Computed values

Compound, Case, Theory, Remark, log10(k_des/s⁻¹) for molecular desorption at 150 °C
amorphous SiO2 with 4.1 OH/nm², "tetrakis(dimethylamido)titanium adsorbed on a full inhibitor layer of bis(dimethylamino)dimethylsilane (bound by SiMe2(NMe2)2 + H* → SiC4H12N* + C2H7N; 2.1 per nm²), less one molecule per cell,, 1.45 nm² periodic slab model", transition-state theory on rev-vdW-DF2//r2SCAN+rVV10, not checked against measurements; one patch of a glass that a learned potential made; the reference layer relaxed to a lower form; the slab has a lower form; with estimated vibrations, 12.4